r2SCAN meta-GGA run on Zn2Ru2LaC (#123) finished: principal component of the electric field gradient at the carbon site = 3.25 ×10²¹ V/m², η of the EFG at C = 0.00
r2SCAN meta-GGA run on NbGdNaKO5 (#129) finished: principal component of the electric field gradient at the potassium site = 2.14 ×10²¹ V/m², η of the EFG at K = 0.00, K NQCC (absolute value) = 3.12 MHz, highest-frequency K NQR line = 1.56 MHz, principal component of the electric field gradient at the sodium site = 0.76 ×10²¹ V/m², η of the EFG at Na = 0.00
r2SCAN meta-GGA run on H3O5BeP (#33) finished: principal component of the electric field gradient at the beryllium site = 0.073 ×10²¹ V/m², η of the EFG at Be = 0.23, Be NQCC (absolute value) = 0.093 MHz, highest-frequency Be NQR line = 0.047 MHz, principal component of the electric field gradient at the phosphorus site = -1.36 ×10²¹ V/m², η of the EFG at P = 0.84
r2SCAN meta-GGA run on Zn3Ag2Sr2 (#12) finished: principal component of the electric field gradient at the strontium site = -2.50 ×10²¹ V/m², η of the EFG at Sr = 0.68, Sr NQCC (absolute value) = 18.4 MHz, highest-frequency Sr NQR line = 2.95 MHz, principal component of the electric field gradient at the silver site = 10.0 ×10²¹ V/m², η of the EFG at Ag = 0.73
r2SCAN+rVV10 run on Ba2AlZrS5 (Cmc21) finished: principal component of the electric field gradient at the aluminum site = -1.81 ×10²¹ V/m², η of the EFG at Al = 0.70, Al NQCC (absolute value) = 6.42 MHz, highest-frequency Al NQR line = 1.78 MHz, principal component of the electric field gradient at the zirconium site = -2.09 ×10²¹ V/m², η of the EFG at Zr = 0.08
r2SCAN meta-GGA run on Pt2MoSi3 (#26) finished: principal component of the electric field gradient at the molybdenum site = -3.49 ×10²¹ V/m², η of the EFG at Mo = 0.51, Mo NQCC (absolute value) = 1.86 MHz, highest-frequency Mo NQR line = 0.533 MHz
r2SCAN+rVV10 run on Tm(OH)2Cl (P21/m) finished: principal component of the electric field gradient at the chlorine site = -5.16 ×10²¹ V/m², η of the EFG at Cl = 0.53, Cl NQCC (absolute value) = 10.2 MHz, highest-frequency Cl NQR line = 5.33 MHz
r2SCAN meta-GGA run on In4Ag4Sr (#87) finished: principal component of the electric field gradient at the strontium site = -4.13 ×10²¹ V/m², η of the EFG at Sr = 0.00, Sr NQCC (absolute value) = 30.4 MHz, highest-frequency Sr NQR line = 5.07 MHz, principal component of the electric field gradient at the silver site = -5.01 ×10²¹ V/m², η of the EFG at Ag = 0.22